OH-terminated α-cristobalite SiO2(101) with 4.9 single Si-OH groups per nm², gain peak (mostly the rock of CH3 bonded to C) in the infrared difference spectrum (after less before, reacting groups only, field normal to the surface, 20 cm-1 line width) of the step O-H* + Hf(OEt)4 → O-Hf(OEt)3* + EtOH, in-plane cell area of 1.6 nm²; r2SCAN+rVV10 (remark: such values missed their lab check in r2SCAN+rVV10; the product may have lower forms); harmonic vibrational frequency 1179 1/cm
gaseous HfF2Cl2, name: dichlorodifluorohafnium; G0W0@ωB97X-D3(BJ)//ωB97X-D3(BJ) (remark: not checked against measurements); ionisation energy of occupied level 1, counted from the highest, degenerate levels grouped 12.4 eV; ionisation energy of occupied level 2, counted from the highest, degenerate levels grouped 12.8 eV; ionisation energy of occupied level 3, counted from the highest, degenerate levels grouped 13.1 eV; ionisation energy of occupied level 4, counted from the highest, degenerate levels grouped 13.6 eV; ionisation energy of occupied level 5, counted from the highest, degenerate levels grouped 14.1 eV; ionisation energy of occupied level 6, counted from the highest, degenerate levels grouped 15.4 eV
clean NiSi(010) (Pnma setting, b the shortest axis), surface Si atom (bonded to 4 Ni and Si, and to N of the adsorbate; 0.2 Å above the adsorbate-free surface's top heavy atom) beside intact adsorbed Ta(NMe2)5, surface concentration Γ = 0.44 nm⁻²; r2SCAN ΔSCF on r2SCAN+rVV10 geometries (remark: its lab check passed, but had no case like this; the thin slab distorts; the surface is metastable, as it has a lower form; at best metastable, as a reacted form is lower); EB(Si 2p3/2) (EF = 0, calibrated to one experimental line) 99.93 eV; Si 2p3/2 relative binding energy (substrate line set to zero) 0.37 eV; Si 2p3/2 initial-state shift vs. the substrate line 0.34 eV; Si 2p3/2 XPS shift due to final-state effects, measured from the substrate's own peak 0.03 eV
tungsten carbide WC (P-6m2, #187), Zn diffusion via vacancies, W-site substitutional–vacancy pair, vacancy also on the W site; RPBE on r2SCAN geometries (remark: not checked against measurements; activation energies built on it missed their lab check); barrier to migration parallel to the (001) plane 3.08 eV; upper bound on the barrier to 3D long-range migration, Em 4.06 eV; E_saddle,max (solute hops) − E_min (solute–vacancy pair) 1.14 eV
α-Al2O3, Na dopant on an Al site, charge +1, spin 3/2, about C3 symmetry, nucleus: O with 4 Al at 1.84 to 2.04 Å, 2.77 Å from the atom with the most spin, mean of 3 alike; PBEsol on HSE06 geometries (remark: the ground state is unsure); ¹⁷O hyperfine coupling (Axx + Ayy + Azz)/3 -0.78 MHz; anisotropic ¹⁷O hyperfine coupling constant b (A∥ = a + 2b) -1.58 MHz; CQ(¹⁷O) 1.43 MHz; Voronoi spin population of the atom 0.032 electrons
low-density amorphous InGaZnO4 (5.53 g/cm³), Zn atom (bonded to 4 O; 3.72 Å from the defect) at an O vacancy holding one H (charge -1; as H on metal; the missing O was bonded to 3 In and 1 Zn; nearest metals Zn at 2.1 Å, In at 2.3 Å, In at 2.5 Å, In at 2.5 Å and In at 2.8 Å); r2SCAN (remark: not checked against measurements; a learned potential made the glass; it may ionize in a larger cell; metals trap two of the electrons, and in HSE06 such forms are almost never as stable as charge +1; without the cell's charged background, about 0.2 eV higher per unit of positive charge; with the core hole its sign may differ); ΔEB(Zn 1s, initial state) with respect to the pristine-film Zn average 0.12 eV; change in the atom's initial-state Zn 1s binding energy on introducing the defect -0.10 eV
Ti–N bond breaking by acid (H3O⁺) hydrolysis at an oxidized titanium nitride surface in water (cluster model: Ti(OH)3-NHTi(OH)3), with 3 extra water molecules treated explicitly, 1 mol L⁻¹ etchant, via hydrolysis; ωB97M-V/C-PCM//B3LYP-D4 (remark: this method missed its lab check; the change with temperature is unreliable; rough, as its top isn't a saddle; the metal has fewer neighbors than in many solids, so may react far more easily than its film; the metal may hold too few waters; ωB97M-V's barriers on metals are below measured ones; forms with a further bridge, which can be much lower, were left out); log10 of the Eyring rate constant per bond (s⁻¹) at 80 °C and 1 M etchant 8.2; log10 of the Eyring rate constant per bond (s⁻¹) at 160 °C and 1 M etchant 9.1
zinc blende Al0.75Sc0.25N with C on 2.08% of the anion sites and O on 2.08% of the anion sites, σ = 0, single SQS configuration, Al36Sc12CN46O; r2SCAN+rVV10; mean qB(Al) 2.48 e; mean qB(Sc) 1.87 e; mean qB(N) -2.33 e; mean qB(O) -1.64 e; mean qB(C) -3.04 e
a single V adatom on Ru(0001); transition-state theory on r2SCAN+rVV10 (remark: this method missed its lab check on barriers; the program warned about an electronic state); single-path hopping rate in the most favourable direction at 25 °C 62000 s⁻¹; single-path hopping rate in the most favourable direction at 100 °C 2.4e+06 s⁻¹; single-path hopping rate in the most favourable direction at 250 °C 1.6e+08 s⁻¹; single-path hopping rate in the most favourable direction at 400 °C 1.6e+09 s⁻¹
GeH2(OH)-SnH3 + H2O2 reaction in water (Ge–Sn bond oxidation, cluster model of GeSn), 3 additional H2O treated explicitly, etchant at 1 mol dm⁻³, oxidation in one elementary step as an alternative to the lowest route found; ωB97M-V/SMD//B3LYP-D4 (remark: this method missed its lab check); maximum Gibbs energy rise from the reactants or any minimum to a later transition state at 25 °C 139.0 kJ mol⁻¹
Si0.5Ge0.5(100)-2×1 with one Cl saturating the dangling bond of each dimer atom, etch step (*Ge)GeCl3 → *GeCl + GeCl2(g) (GeCl2 leaving; once the site has reacted with 2 HCl), at the Ge that loses its 2.15 Å and 2.49 Å bonds, starting from Cl at 2.15, 2.15, 2.16 Å and Ge at 2.49 Å, 1.22 nm² surface cell; rev-vdW-DF2//r2SCAN+rVV10 (remark: r2SCAN+rVV10 missed its lab check on barriers; includes the strain of a crowded layer; one random arrangement of the alloy); activation energy Ea 0.71 eV
protonolysis reaction TiBr4(g) + CH3SH(g) → Ti(CH3S)Br3(g) + HBr(g); ωB97X-D3(BJ); r(Ti–Br) of the reacting bond in the first reactant 2.30 angstrom; Mayer's bond order for the reacting titanium-bromine bond in the first-listed reactant 1.24; atomic charge of Ti in the first reactant from Hirshfeld population analysis 0.30 e; internuclear distance of the reacting H–S bond in the second reactant 1.34 angstrom; H–S Mayer bond order in the second reactant (reacting bond) 0.98
ordered Hf0.5Zr0.5O2 (Pc, #7), C–F defect pair (C_O–F_O), polar orthorhombic phase, Hf and Zr in alternate (001) planes, charge 0, spin 1/2, on the O site with 1 Hf and 2 Zr at a mean 2.11 Å and the O site with 2 Hf and 2 Zr at a mean 2.19 Å, about C1 symmetry, nucleus: F with 2 Zr at 2.20 to 2.28 Å, 1 Hf at 2.26 Å and 1 O at 2.44 Å, part of the defect, 2.82 Å from the atom with the most spin; r2SCAN on HSE06 geometries (remark: this charge is never the stable one; in a test radical the isotropic part was over 25% off the all-electron value); ¹⁹F isotropic hyperfine interaction A_iso -5.39 MHz; anisotropic ¹⁹F hyperfine constant b (A∥ = a + 2b) 2.70 MHz
gaseous Sb(OH)(OiPr)2, name: hydroxodiisopropoxoantimony; G0W0@ωB97X-D3(BJ)//ωB97X-D3(BJ); ionisation energy of occupied level 1, counted from the highest, degenerate levels grouped 9.8 eV
carbon substituting for oxygen together with added hydrogen near the amorphous Al2O3/amorphous InGaZnO4 interface, 6.3 angstroms inside the InGaZnO4 (amorphous) from interface 2; HSE06 (remark: one site in one model; the passivant doesn't stay bonded at the defect; this method missed its lab check); C-13 Fermi-contact coupling constant of the atom with the highest spin density, charge state +4 -10.4 MHz
ordered Mg0.125Zn0.875Se (F-43m, #216), W dopant on a Zn site, ordered compound, not a random alloy, Wyckoff site 4b, 4 × Se at d_avg = 2.47 Å; r2SCAN with HSE06 band edges; zero-phonon line for hole capture in charge state +1 1.38 eV; Franck–Condon shift for hole capture at charge +1 0.37 eV; average vibrational quantum for hole capture by a center of charge +1 22 meV; lower limit of the Huang-Rhys parameter for hole capture at q = +1 17.0; ΔEb (classical, nonradiative hole capture, q = +1) 0.67 eV; emission bandwidth at 300 K for hole capture by a center of charge +1 0.34 eV
the reactant complex of the gas-phase silylation MoH2Cp2 + Si2Cl6 → MoH(SiCl3)Cp2 + SiHCl3, singlet; ωB97X-D3(BJ); r(Si–H) for the bond made in the reaction 3.03 angstrom; Mayer bond order of the Si–H bond formed in the reaction 0.03
Si-site N complexed with H in the vicinity of the Si(001)–HfO2 interface, 2.1 Å beneath the top (001) surface of Si in contact with HfO2, interface 1; HSE06 (remark: one site in one model; its depth differs with its charge; this method missed its lab check); Fermi-contact term A_iso for Si-29, atom of highest spin density, q = +1 -160.0 MHz
the reaction PH3* → PH2* + H* on Rh(100); optB88-vdW//rev-vdW-DF2 (remark: the same calculation in rev-vdW-DF2 missed its lab check; the saddle is mainly another motion than the bond's breaking); activation energy (Ea) relative to the adsorbed reactant state 0.04 eV; transition-state energy referenced to the vapor-phase reactant -1.70 eV
substitutional Ta on the Co site at the coincidence-site interface of Si-terminated CoSi2(111) and N-terminated WC-structured TaN(0001), one impurity atom per 0.86 nm², near-coincidence match of 7:12 surface cells, in-plane rotation 10.9°, misfit accommodated by straining TaN -2.2% and -2.2%; RPBE (remark: not checked against measurements; an idealized interface, with no sites tried inside the TaN; may depend strongly on the coverage; a lower structure may exist; the clean interface may be only metastable; the solute relaxes over 1 Å off that site); segregation energy from its most stable form, off the lattice sites beside an empty Co site, in bulk CoSi2 (negative if bound) (most stable site) -2.97 eV
breaking of the Si-O bond in a cluster model of SiO2, Si(OSiH3)2F-OSiH3, on reaction with F⁻ in the aqueous phase, extra explicit waters: 3, etchant: 1 M, mechanism: associative; DLPNO-CCSD(T)/CBS//B3LYP-D4 plus ωB97M-V/SMD solvation (remark: this method missed its lab check; the change with temperature is unreliable; rough, as its top isn't a saddle); log10 of the Eyring rate constant per bond (s⁻¹) at 80 °C and 1 M etchant -0.6
amorphous multicomponent oxide with In, Ga and Zn cations in a mole ratio of 1:3:2, O atom (bonded to 1 In and 2 Ga; 3.54 Å from the defect) at interstitial H (charge -1; as a hydroxyl; nearest metals Ga at 2.3 Å, Zn at 2.4 Å, Zn at 2.7 Å, In at 2.8 Å and Ga at 2.8 Å); LAK on r2SCAN geometries (remark: such values missed their lab check; a learned potential made the glass; metals trap two of the electrons, and in HSE06 such forms are almost never as stable as charge +1; includes a lasting rearrangement of the glass); nuclear quadrupole coupling constant C_Q of ¹⁷O 4.21 MHz
transition-state structure for N diffusing into NiSi2(111) (Si termination), most weakly held atom of an adsorbed N layer, 5.9 atoms per nm² (3 per cell), remainder left on the surface, between the shallow (≤ 2.58 Å) and deeper (2.58–5.16 Å) minima, both lowest-energy sites; rev-vdW-DF2 (remark: the layer reconstructs the surface, and other reconstructions may be lower; a whole plane shifted sideways, so it may depend on the slab's size); vertical position of N above the clean surface's outermost atoms -1.98 angstrom; N–Si nearest-neighbour distance 1.71 angstrom; N–Ni nearest-neighbour distance 2.03 angstrom; distance between N and its nearest N neighbour in the adsorbed layer 4.39 angstrom; Bader net atomic charge Q(N) -1.82 e
bilayer of GaSe-type GaInS2 (S-In-Ga-S from the bottom) on GaSe in AbbA CaaC stacking, stacking listed bottom to top, anions in uppercase, layers strained to a common in-plane lattice constant; LDA (remark: not checked against measurements); calculated band gap Eg 1.19 eV
Mo at the Σ3(111)[1-10] coherent twin boundary in fcc Ir, dopant on Ir site, 5.21 dopant atoms/nm²; r2SCAN; nearest-neighbor Mo-Ir distance (shortest) 2.70 angstrom; Bader-analysis charge state of the molybdenum solute (negative = electrons gained) 1.21 e; additional expansion perpendicular to the boundary plane vs. the clean boundary 0.01 angstrom
a-GeSe2, reaction Ge-Se + HCl → Ge-Cl + H-Se of one molecule with one Ge-Se bond, scission of a representative 2.38 Å bond, with 4 Se around the attacked germanium and 2 Ge subtending 80° at the leaving selenium; r2SCAN+rVV10 (remark: a learned potential made the glass; the highest of 2 saddles); ΔE_ZPE at the TS (vs. free gas + empty glass) 0.00 eV
aqueous [Ba(C2H3O2)(OH)(H2O)4], roughly capped trigonal prismatic, singlet, ligand bound by 2 carboxyl O; ligand, in any protonation state: acetate; ωB97M-V/SMD//B3LYP-D4 with no outer waters; HOMO energy -10.031 eV; lowest unoccupied molecular orbital (LUMO) energy (state may be diffuse) 0.338 eV; gas-to-solution transfer energy (continuum solvent model) -167.9 kJ mol⁻¹; dipole moment μ 13.77 D
single palladium adatom at a close-packed step of Al(100); transition-state theory on RPBE with r2SCAN+rVV10's prefactor (remark: the same calculation in r2SCAN+rVV10 missed its lab check on barriers); per-path rate constant for hopping along the foot of the step at 25 °C 2600 s⁻¹; per-path rate constant for hopping along the foot of the step at 100 °C 180000 s⁻¹; per-path rate constant for hopping along the foot of the step at 250 °C 2.2e+07 s⁻¹; per-path rate constant for hopping along the foot of the step at 400 °C 3.1e+08 s⁻¹
Al-substituted ZnSe (F-43m, Zn-site dopant fraction 6.25%, dopant concentration 1.4×10²¹ cm⁻³), periodic neutral impurities, r2SCAN lattice of the undoped host, spin-orbit coupling neglected; LAK on r2SCAN geometries (remark: the same calculation in HSE06 missed its lab check; the sampled k-points may miss some valleys); increase in the optical gap ΔEg,opt (undoped host, equal electron density in jellium) 1.370 eV; optical effective mass m*_opt of the dopant-free host with as many extra electrons and a uniform neutralizing background 0.412 mₑ; bare plasma frequency ωp of the dopant-free host with equally many electrons in jellium 2.14 eV
osmium silicide OsSi (Pm-3m, #221), suspended (100)-oriented film, 0.44 nm in thickness,, thickness 3 atomic layers, two Si-terminated surfaces, T = 300 K, I ∥ [010]; r2SCAN (remark: not checked against measurements); ballistic-limit G/W (chemical potential shift Δμ = -0.2 eV) 4.64 G₀/nm; ballistic-limit G/W (chemical potential shift Δμ = -0.1 eV) 4.34 G₀/nm; ballistic-limit G/W (chemical potential shift Δμ = +0.1 eV) 4.83 G₀/nm; ballistic-limit G/W (chemical potential shift Δμ = +0.2 eV) 4.82 G₀/nm
rutile TiO2 (P42/mnm, #136), Pd dopant on a Ti site, total magnetization (μB): 1 for q = -1, 2 for q = -2; r2SCAN + one-dimensional multiphonon theory with HSE06 coupling (remark: a lower electronic state was found; depends on the cell's size; the host also self-traps holes; from an extrapolated curve; other routes probably dominate; such values missed their lab check badly, and real capture can be far faster); hole trapping cross-section at 300 K, direct multiphonon mechanism, trap charge -2 before capture 1.1e-21 cm²
zinc-blende GaP (F-43m, #216), As interstitial, charge state -1, free-carrier scattering neglected, defect concentration 1 × 10²⁰ cm⁻³; HSE06 (partly with r2SCAN force constants) + T-matrix and Boltzmann transport (remark: the same calculation in r2SCAN missed its lab check on dopants that give free carriers; the defect's scattering is probably a little low; from a small supercell, whose images affect the defect strongly); average defect scattering rate of 0.5 THz phonons from the force-constant difference alone 0.12 ns⁻¹; average defect scattering rate of 1 THz phonons from the force-constant difference alone 2.9 ns⁻¹; average defect scattering rate of 1.5 THz phonons from the force-constant difference alone 41 ns⁻¹; average defect scattering rate of 2 THz phonons from the force-constant difference alone 140 ns⁻¹; average defect scattering rate of 3 THz phonons from the force-constant difference alone 92 ns⁻¹